DFT results

crystal & symmetry & case & theory & remark & result \\
\hline
rhombohedral CaUO₄ & R-3m & neutral F interstitial, 24-atom supercell & DFT (r2SCAN) & doubtful: the cell isn't fully relaxed & net spin moment of the cell 0.000 μB; largest spin moment on one atom 0.000 μB \\
monoclinic NiCo₄RuFe₄ & Pm & - & PBEsol+SOC & - & density of states within about 0.4 eV of the Fermi level 0.998 states/eV per atom; largest spin moment on one atom 2.711 μB; largest orbital moment on one atom, in size 0.066 μB \\
ZrPtGe & P63mc & (11-20) surface, 4.3 Å film & hybrid DFT (HSE06) & - & work function 4.47 eV \\
monoclinic Cu₃Pt₂ & Pm & neutral Cu-site vacancy (site 5 of 6), 30-atom supercell & DFT (r2SCAN) & - & density of states within about 0.4 eV of the Fermi level 0.556 states/eV per atom \\